Calculated properties

DFT-r2SCAN predicts that an O atom (bonded to 3 Ga; 2.68 Å from the defect) at an O vacancy with one H 2.9 Å away (charge -1; as H on metal; the missing O was bonded to 2 In and 2 Ga; the metals nearest to the vacant site are Zn at 0.9 Å, In at 2.2 Å, In at 2.4 Å, Ga at 2.6 Å and Zn at 3.4 Å) in amorphous In-Ga-Zn-O (In:Ga:Zn = 2:3:1) (remark: not checked against measurements; a learned potential made the glass; metals trap two of the electrons, and in HSE06 such forms are almost never as stable as charge +1; without the cell's charged background, about 0.2 eV higher per unit of positive charge; with the core hole its sign may differ) has an initial-state O 1s core-level shift (CLS) from the mean O binding energy in the defect-free film of 0.10 eV and an initial-state ΔBE(O 1s) vs. the same atom without the defect of -0.05 eV. DFT-r2SCAN gives an O atom (bonded to 1 In and 2 Ga; 2.88 Å from the defect) at an O vacancy holding one H (charge -1; as H on metal; the missing O was bonded to 1 In and 3 Ga; nearest metals Ga at 1.8 Å, Ga at 2.0 Å, In at 2.5 Å, Ga at 2.5 Å and Ga at 3.1 Å) in amorphous In-Ga-Zn oxide (In:Ga:Zn = 1:4:1) (remark: not checked against measurements; a learned potential made the glass; metals trap two of the electrons, and in HSE06 such forms are almost never as stable as charge +1; without the cell's charged background, about 0.2 eV higher per unit of positive charge; with the core hole its sign may differ) an initial-state O 1s core-level shift (CLS) from the mean O binding energy in the defect-free film of 0.22 eV and an initial-state ΔBE(O 1s) vs. the same atom without the defect of -0.25 eV. DFT-r2SCAN predicts that an O atom (bonded to 1 Ga and 3 Zn; 3.48 Å from the defect) at an O vacancy (charge +2; the missing O was bonded to 2 Ga and 1 Zn; nearest metals Zn at 2.1 Å, Ga at 2.1 Å, Ga at 2.5 Å, Ga at 3.1 Å and Ga at 3.7 Å) in a-GaZnO (Ga:Zn = 1:1) (remark: not checked against measurements; a learned potential made the glass; includes a lasting rearrangement of the glass; without the cell's charged background, about 0.2 eV higher per unit of positive charge; with the core hole its sign may differ) has an initial-state O 1s core-level shift (CLS) from the mean O binding energy in the defect-free film of 0.08 eV and an initial-state ΔBE(O 1s) vs. the same atom without the defect of 0.27 eV. DFT-r2SCAN predicts that an O atom (bonded to 1 Ga and 2 Zn; 2.35 Å from the defect) at an O vacancy holding one H (charge -1; as H on metal; the missing O was bonded to 1 Ga and 3 Zn; nearest metals Zn at 1.6 Å, Zn at 2.2 Å, Zn at 2.2 Å, Ga at 2.3 Å and Zn at 3.3 Å) in a-GaZnO (Ga:Zn = 1:5) (remark: not checked against measurements; a learned potential made the glass; it may ionize in a larger cell; metals trap two of the electrons, and in HSE06 such forms are almost never as stable as charge +1; without the cell's charged background, about 0.2 eV higher per unit of positive charge; with the core hole its sign may differ) has an initial-state O 1s core-level shift (CLS) from the mean O binding energy in the defect-free film of -0.11 eV and an initial-state ΔBE(O 1s) vs. the same atom without the defect of 0.31 eV. DFT-r2SCAN gives an O atom (neighbours Zn at 2.00 Å (which has 4 O), Zn at 2.00 Å (4 O), Zn at 2.09 Å (4 O), In at 2.16 Å (5 O); 3.21 Å from the defect) at an O vacancy (charge 0; the missing O was bonded to 2 In and 2 Zn; nearest metals In at 1.5 Å, In at 2.0 Å, Zn at 2.5 Å, Zn at 2.9 Å and Zn at 3.0 Å) in a-InZnO (In:Zn = 1:3) (remark: not checked against measurements; a learned potential made the glass; includes a lasting rearrangement of the glass; with the core hole its sign may differ) an initial-state O 1s core-level shift (CLS) from the mean O binding energy in the defect-free film of 0.92 eV and an initial-state ΔBE(O 1s) vs. the same atom without the defect of 0.44 eV. DFT-r2SCAN gives an O atom (bonded to 4 In; 2.43 Å from the defect) at an O vacancy holding one H (charge -1; as H on metal; the missing O was bonded to 4 In; nearest metals In at 1.8 Å, In at 1.9 Å, In at 2.1 Å, In at 2.8 Å and Ga at 3.7 Å) in amorphous In-Ga-Zn oxide (In:Ga:Zn = 5:1:3) (remark: not checked against measurements; a learned potential made the glass; it may ionize in a larger cell; metals trap two of the electrons, and in HSE06 such forms are almost never as stable as charge +1; without the cell's charged background, about 0.2 eV higher per unit of positive charge; with the core hole its sign may differ) an initial-state O 1s core-level shift (CLS) from the mean O binding energy in the defect-free film of -0.03 eV and an initial-state ΔBE(O 1s) vs. the same atom without the defect of -0.22 eV. DFT-r2SCAN gives an O atom (neighbours In at 2.05 Å (which has 6 O), In at 2.14 Å (6 O), In at 2.24 Å (7 O), In at 2.57 Å (6 O)) in amorphous In2O3 (defect-free, quenched sample 6) (remark: not checked against measurements; a learned potential made the glass) an initial-state O 1s core-level shift (CLS) from the mean O binding energy in the defect-free film of -0.41 eV. DFT-r2SCAN predicts that an O atom (bonded to 1 In and 3 Zn; 2.59 Å from the defect) at interstitial H (charge -1; as H on metal; nearest metals Zn at 1.7 Å, Zn at 1.8 Å, Zn at 2.9 Å, Zn at 2.9 Å and In at 3.1 Å) in amorphous In-Ga-Zn-O (In:Ga:Zn = 5:1:6) (remark: not checked against measurements; a learned potential made the glass; usually not the lowest form at this charge; without the cell's charged background, about 0.2 eV higher per unit of positive charge; with the core hole its sign may differ) has an initial-state O 1s core-level shift (CLS) from the mean O binding energy in the defect-free film of -0.55 eV and an initial-state ΔBE(O 1s) vs. the same atom without the defect of -0.31 eV. DFT-r2SCAN predicts that an O atom (bonded to 2 Ga and 1 Zn; 2.49 Å from the defect) at interstitial H (charge -1; as H on metal; nearest metals Ga at 1.6 Å, Zn at 2.1 Å, Zn at 2.8 Å, Ga at 2.9 Å and Zn at 3.5 Å) in amorphous Ga-Zn oxide (Ga:Zn = 2:1) (remark: not checked against measurements; a learned potential made the glass; usually not the lowest form at this charge; includes a lasting rearrangement of the glass; without the cell's charged background, about 0.2 eV higher per unit of positive charge; with the core hole its sign may differ) has an initial-state O 1s core-level shift (CLS) from the mean O binding energy in the defect-free film of -0.42 eV and an initial-state ΔBE(O 1s) vs. the same atom without the defect of -0.24 eV. DFT-r2SCAN predicts that an O atom (bonded to 3 Ga; 3.01 Å from the defect) at an O vacancy holding one H (charge +1; as H on metal; the missing O was bonded to 3 Ga; nearest metals Ga at 1.7 Å, Ga at 1.9 Å, Ga at 2.8 Å, Ga at 2.9 Å and Ga at 3.2 Å) in non-crystalline Ga2O3 (remark: not checked against measurements; a learned potential made the glass; without the cell's charged background, about 0.2 eV higher per unit of positive charge; with the core hole its sign may differ) has an initial-state O 1s core-level shift (CLS) from the mean O binding energy in the defect-free film of -0.43 eV and an initial-state ΔBE(O 1s) vs. the same atom without the defect of 0.06 eV. DFT-r2SCAN predicts that an O atom (bonded to 3 In; 3.73 Å from the defect) at an O vacancy (charge +2; the missing O was bonded to 4 In; nearest metals In at 2.1 Å, In at 2.4 Å, In at 2.4 Å, In at 2.7 Å and In at 3.6 Å) in amorphous In-Ga-Zn-O (In:Ga:Zn = 10:1:1) (remark: not checked against measurements; a learned potential made the glass; without the cell's charged background, about 0.2 eV higher per unit of positive charge; with the core hole its sign may differ) has an initial-state O 1s core-level shift (CLS) from the mean O binding energy in the defect-free film of -0.20 eV and an initial-state ΔBE(O 1s) vs. the same atom without the defect of 0.01 eV. DFT-r2SCAN predicts that an O atom (bonded to 4 In; 2.43 Å from the defect) at interstitial H (charge +1; as a hydroxyl; nearest metals Zn at 2.5 Å, In at 2.6 Å, In at 2.6 Å, Zn at 2.7 Å and In at 2.8 Å) in amorphous In-Zn oxide (In:Zn = 2:1) (remark: not checked against measurements; a learned potential made the glass; without the cell's charged background, about 0.2 eV higher per unit of positive charge; with the core hole its sign may differ) has an initial-state O 1s core-level shift (CLS) from the mean O binding energy in the defect-free film of -0.44 eV and an initial-state ΔBE(O 1s) vs. the same atom without the defect of 0.06 eV. DFT-r2SCAN gives an O atom (bonded to 1 Ga and 3 Zn; 2.92 Å from the defect) at an O vacancy with one H 3.4 Å away (charge -1; as H on metal; the missing O was bonded to 1 Ga and 2 Zn; the metals nearest to the vacant site are Zn at 1.6 Å, Zn at 1.7 Å, Zn at 2.1 Å, Zn at 2.2 Å and Zn at 3.3 Å) in amorphous In-Ga-Zn-O (In:Ga:Zn = 1:1:4) (remark: not checked against measurements; a learned potential made the glass; it may ionize in a larger cell; metals trap two of the electrons, and in HSE06 such forms are almost never as stable as charge +1; includes a lasting rearrangement of the glass; without the cell's charged background, about 0.2 eV higher per unit of positive charge; with the core hole its sign may differ) an initial-state O 1s core-level shift (CLS) from the mean O binding energy in the defect-free film of 0.31 eV and an initial-state ΔBE(O 1s) vs. the same atom without the defect of 0.04 eV. DFT-r2SCAN predicts that an O atom (bonded to 4 In; to 3 In without the defect; 3.10 Å from the defect) at an O vacancy (charge 0; the missing O was bonded to 2 In and 1 Ga; nearest metals Ga at 1.6 Å, In at 2.0 Å, In at 2.3 Å, In at 3.6 Å and In at 3.7 Å) in amorphous In-Ga oxide (In:Ga = 1:1) (remark: not checked against measurements; a learned potential made the glass; with the core hole its sign may differ) has an initial-state O 1s core-level shift (CLS) from the mean O binding energy in the defect-free film of -0.25 eV and an initial-state ΔBE(O 1s) vs. the same atom without the defect of 0.04 eV. DFT-r2SCAN gives an O atom (bonded to 3 In; 2.96 Å from the defect) at an O vacancy with one H 3.7 Å away (charge -1; as H on metal; the missing O was bonded to 1 In and 2 Zn; the metals nearest to the vacant site are In at 1.7 Å, Zn at 1.8 Å, Zn at 1.9 Å, Zn at 2.5 Å and Zn at 3.2 Å) in amorphous InGaZnO4 of low density (5.24 g/cm³) (remark: not checked against measurements; a learned potential made the glass; metals trap two of the electrons, and in HSE06 such forms are almost never as stable as charge +1; without the cell's charged background, about 0.2 eV higher per unit of positive charge; with the core hole its sign may differ) an initial-state O 1s core-level shift (CLS) from the mean O binding energy in the defect-free film of -0.41 eV and an initial-state ΔBE(O 1s) vs. the same atom without the defect of -0.03 eV. DFT-r2SCAN gives an O atom (bonded to 1 In and 2 Ga; 3.57 Å from the defect) at interstitial H (charge +1; as a hydroxyl; nearest metals Ga at 2.4 Å, Ga at 2.5 Å, In at 2.5 Å, Ga at 2.6 Å and In at 2.8 Å) in amorphous In-Ga oxide (In:Ga = 1:2) (remark: not checked against measurements; a learned potential made the glass; without the cell's charged background, about 0.2 eV higher per unit of positive charge; with the core hole its sign may differ) an initial-state O 1s core-level shift (CLS) from the mean O binding energy in the defect-free film of 0.23 eV and an initial-state ΔBE(O 1s) vs. the same atom without the defect of 0.07 eV.